Simulation summary

Within r2SCAN-D4/SMD//B3LYP-D4, the aqueous cleavage of the Ge-O bond of Ge(OH)2F-OSiH3 (a cluster model of SiGe's oxide) by HF (3 further explicit waters, etchant at 1 mol/L, associative path) (remark: this method missed its lab check; the change with temperature is unreliable) is found to have a log10 of the Eyring rate per bond in s⁻¹ (80 °C, 1 mol/L of etchant) of 7.8.